Computed values

SSeSi [Ima2], under 2 GPa; DD-r2SCANH; theoretical smallest direct gap: 4.207 eV
Cs₂F₆Pd [Fm-3m]; rSCAN; theoretical smallest direct gap: 2.747 eV
ordered Zn₀.₂Hg₀.₈Se [I-4m2]; PBE0+SOC; theoretical smallest direct gap: 0.686 eV
Bi₄CdSr₄Zn [Cm], (001) in-plane biaxial strain of +3.6%; r2SCAN+rVV10; theoretical smallest direct gap: 0.341 eV
Ag₂CdGeS₂Se₂ [Fmm2], fixed Ag₂CdSiS₂Se₂ cell; r2SCAN; theoretical smallest direct gap: 0.602 eV
F₂NbS₂ [P-1]; r2SCAN; theoretical smallest direct gap: 1.868 eV
Lu₂SSe₃Tl₂ [P3m1]; HSE06; theoretical smallest direct gap: 2.861 eV
NaNbSe₂ [P6₃/mmc]; LDA; theoretical smallest direct gap: 1.272 eV
ordered In₁.₅Al₀.₅O₃ [P-6m2], uniaxially strained by -0.8% along [11-20]; GW (G0W0@HSE06); theoretical smallest direct gap: 3.774 eV
OSn [P6₃mc]; DD-RSH-CAM; theoretical smallest direct gap: 2.557 eV [experiment: OSn (P4/nmm): smallest direct gap = 2.27 eV]
GaIn₃S₂Se₂ [Cm], under 3 GPa; rVV10; theoretical smallest direct gap: 0.862 eV
4H-S₂Sn [P6₃mc]; HSE06+D3(BJ); theoretical smallest direct gap: 2.411 eV [experiment: S2Sn (CdI2 type (C6), P-3m1): smallest direct gap = 2.88 eV (direct transition, optical absorption)]